DFT results

compound & symmetry & case & functional & remark & result \\
\hline
hydrogen-passivated Si(100)-2×1 surface with one H bonded to each dimer Si atom & - & reaction Si-H* + Ge(OEt)4 → Si-Ge(OEt)3* + EtOH (ligand exchange on a hydrogen-ended surface), 1.18 nm² surface cell & r²SCAN+rVV10 & crowded by its periodic images; so low a frequency is only rough & imaginary wavenumber of the transition state (lower limit) 127 1/cm \\
carbon on the silicon site near the interface of SiO$_{2}$ with the polar faces of 4H-SiC (model 3) & - & 4.7 Å inside the a-SiO$_{2}$ layer, measured from interface 1 with the Si-face (0001) of 4H-SiC, site bonded to 4 O atoms & HSE06 hybrid DFT & one site in one model & total spin moment in charge state 0 0.00 μB; d(C–O), shortest bond of the C atom, q = 0 1.389 angstrom; partial charge of the carbon atom from intrinsic atomic orbitals, charge state 0 0.82 e \\
Si$_{28}$B$_{6}$P$_{4}$O$_{75}$ glass (a borophosphosilicate with Si, B and P in the atomic proportions 14:3:2) & - & reaction Si-O + HBr → Si-Br + H-O of one molecule with one Si-O bond, scission of a representative 1.61 Å bond, with 4 O around the attacked silicon and 2 Si subtending 150° at the leaving oxygen & rev-vdW-DF2 on r²SCAN+rVV10 geometries & the same calculation in r2SCAN+rVV10 missed its lab check on reaction energies; the glass is a bond-switching model & E(product) − E(empty glass) − E(free molecule) 1.21 eV \\
a-HfO$_{2}$, initially bare, with O swapped for 2 Cl at 5.0 nm⁻² & - & recoil ejection of HfCl3 from the surface, single trajectory, 2.429 eV kick to the whole HfCl$_{3}$ group along the outward normal (1 Hf-O and 2 Hf-Cl surface bonds, Hf 1.94 Å below the topmost atom), 1.19 nm² cell at 0 K, fragment taken as the kicked atoms with the ligands they carried, less any lost on the way & r²SCAN molecular dynamics & may be off, as the trajectory didn't conserve energy well; a learned potential made the glass & rise of the departing fragment at 41.04 fs 0.50 angstrom; rise of the departing fragment at 92.04 fs 1.01 angstrom; rise of the departing fragment at 152.04 fs 1.51 angstrom; rise of the departing fragment at 239.04 fs 2.00 angstrom; rise of the departing fragment at 356.03 fs 2.51 angstrom; rise of the departing fragment at 500.03 fs 3.01 angstrom \\
gallium nitride (GaN) & - & Li–Sn complex (Li$_{\mathrm{Ga}}$–Sn$_{\mathrm{Ga}}$), charge -1, Cs symmetry, local vibrational mode: the highest of 9, mostly of atoms other than the defect's Li & r2SCAN meta-GGA & may lie within the host's longitudinal optical band & mode kinetic energy fraction on N at 2.00 Å from the defect Li atom (higher value of 2 such neighbors) 0.29; KE(N)/KE(mode) for N at 2.00 Å from defect Li (lower ratio of 2 such atoms) 0.26; modal KE fraction (N neighbour, 2.03 Å from defect Li) 0.16 \\
splitting of Ru(CO)$_{2}$* into co-products Ru(CO)* and CO* on the (0001) face of ruthenium & - & - & harmonic transition-state theory on r²SCAN+rVV10//rev-vdW-DF2 & the same calculation in rev-vdW-DF2 missed its lab check on barriers; a ligand is bound by another atom than usual & 200 °C forward rate constant, log10(k/s⁻¹) 8.0; 300 °C forward rate constant, log10(k/s⁻¹) 9.0; 400 °C forward rate constant, log10(k/s⁻¹) 9.7 \\
2H-WSe$_{2}$ & P6$_{3}$/mmc, hexagonal & Re–H complex (Re$_{\mathrm{W}}$–H$_{\mathrm{i}}$), 2H polytype, at the measured lattice, charge 0, C2v symmetry, local vibrational mode: the highest of 3, an asymmetric W-H-W stretch & RPBE & - & harmonic frequency ω 1379 1/cm \\
Si DB backed by three Si atoms near the Si(001)/HfO$_{2}$ interface & - & 0.6 Å into the Si from interface 1, the upper (001) face of Si against HfO2, total charge 0, reaction: Si• + NH3 → Si-NH2 + H & RPBE & one path at one site in one model; the bonds that change differ from those named; the released atom ends up bonded, not free; the products have a lower arrangement; not checked against measurements & barrier height for the reverse reaction 0.78 eV \\
bare Ge(100), with buckled dimers (p(2×2)) & - & C atom (bonded to 2 H, C and Ga; C-C 1.52 Å, C-Ga 2.07 Å) of intact adsorbed GaEt3, coverage 0.78 per nm² & r²SCAN ΔSCF on r²SCAN+rVV10 geometries & its lab check passed, but had no case like this; at best metastable, as a reacted form is lower & C 1s BE (vs. E$_{vac}$ of the adsorbate-free surface, one-point calibration to experiment) 288.17 eV \\
alpha-Al$_{2}$O$_{3}$ & R-3c, rhombohedral & substitutional Cu on the Al site, total spin moment of 1 μB in the -1 charge state and 0 μB in the -2 charge state & r2SCAN meta-GGA & this method missed its lab check & trap level E$_{t}$ − E$_{v}$ (−2/−1) 4.30 eV; trap depth E$_{c}$ − E$_{t}$ (−2/−1) 2.85 eV \\
surface reaction CH$_{2}$CHCH$_{2}$* → CH$_{2}$CHCH* + H* on nickel-terminated δ-Ni$_{2}$Si(100) (axes b < a < c) precovered with 11.5 silicon atoms/nm² & - & 1.05 nm² surface supercell & rev-vdW-DF2 & this method missed its lab check on clean surfaces' barriers; the barrier may be too high, as the path starts above the reactants' lowest state; the surface itself rearranges & difference in gas-referenced transition-state energy between the covered and clean surfaces (covered − clean) -0.02 eV \\
zinc telluride (ZnTe) & - & substitutional Mn on the Zn site, under the most favourable growth conditions for the dopant, Δμ_Mn = -1.18 eV and Δμ_Zn = -0.99 eV relative to the elemental phases & r²SCAN+rVV10 with HSE06 band edges & not checked against measurements & formation energy (charge 0, Fermi level at VBM) 0.14 eV; formation energy (charge -1, Fermi level at VBM) 2.74 eV; midgap formation energy 0.14 eV \\
zinc selenide (ZnSe) & - & substitutional Ti on the Zn site, energetically preferred configuration in each charge state & r2SCAN meta-GGA & not checked against measurements & one third of the trace of the isotropic elastic dipole tensor, Tr(P)/3, in the 0 charge state (positive if the defect expands the lattice) 3.4 eV \\
pair of identically oriented H-WTe$_{2}$ monolayers gliding over each other from AbA BcB to AbA CaC stacking & - & stacking order: bottom → top, anions: uppercase & HSE06-D3(BJ) on r²SCAN+rVV10 geometries & not checked against measurements & change in electrostatic potential difference across the slab (vacuum above minus vacuum below) 97.4 mV; 2D ferroelectric polarization (half the magnitude of the out-of-plane dipole change per area on switching) 0.431 pC/m \\
4H-SiC(000-1) with one H on each top C atom, after adsorbing 6.1 H per nm² & - & reaction H(g) → H(surface), surface unit cell of 0.98 nm² & HSE06//r²SCAN+rVV10 & r2SCAN+rVV10 missed its lab check on metals; a rebuilt layer, which a real surface needn't reach; on the hexagonally stacked one of this polytype's two terraces & avg. reaction energy, zero to current coverage -2.17 eV \\
excess boron atom in a-Al$_{60}$Ti$_{40}$ & - & in one cell, at the highest saddle of the easiest endless path, with nearby atoms Al 2.13, Al 2.18, Ti 2.23, Ti 2.46, Ti 2.55, Ti 2.58 Å away & r2SCAN meta-GGA & a learned potential made the glass & imaginary vibrational wavenumber of the boron atom in a frozen host matrix, lowest of three modes 181 1/cm; middle of the three B normal-mode frequencies in a rigid host 417 1/cm; ν$_{max}$ of the three B modes (host fixed) 569 1/cm \\